Compound & Symmetry & System & Theory & avg. NN distance rNN [Å] & Slab thickness d between the centres of the outermost atoms [Å] & Shortest interatomic distance [Å] \\
\hline
tetragonal NbWO4 & I41md & (110)-oriented surface, 4.9-Å-thick slab & DFT (r2SCAN) & 1.919 & 4.283 & 1.856 \\